{"compound": "RhFe4Si", "space_group": "P4/mmm", "method": "r2SCAN meta-GGA", "heat of formation [eV/atom]": -0.19}
{"compound": "BiLaBa2O6", "space_group": "C2/m", "method": "r2SCAN meta-GGA", "heat of formation [eV/atom]": -2.60}
{"compound": "Cu4W5O17", "space_group": "P-1", "method": "HSE06 hybrid DFT", "heat of formation [eV/atom]": -1.68}
{"compound": "Zn3O9S2", "space_group": "P21/m", "method": "r2SCAN meta-GGA", "heat of formation [eV/atom]": -1.57, "experiment": "Zn3O9S2 (phase not stated): formation enthalpy = -2320.4 kJ/mol (298 K)"}
{"compound": "1T-HfS2", "space_group": "P-3m1", "method": "r²SCAN+rVV10", "heat of formation [eV/atom]": -1.82}
{"compound": "Zn2Ca3Li2P4", "space_group": "C2/m", "method": "r²SCAN+rVV10", "heat of formation [eV/atom]": -0.98}
{"compound": "RhPrGe", "space_group": "Pnma", "method": "r2SCAN meta-GGA", "heat of formation [eV/atom]": -0.92}
{"compound": "trirutile MoCr2O6", "method": "r²SCAN+U", "heat of formation [eV/atom]": -2.17}